Computed values

Crystal, Symmetry, Method, Remark, Excess enthalpy over a mechanical mixture of F4̄3m LiCdAs and F4̄3m LiZnAs [meV atom⁻¹]
Li4ZnCd3As4, P-43m, rSCAN, doubtful: it includes the strain energy of another functional's geometry, 5.645
Li₂ZnCdAs₂, "P4̄m2, tetragonal", WC, doubtful: it includes the strain energy of another functional's geometry, 7.516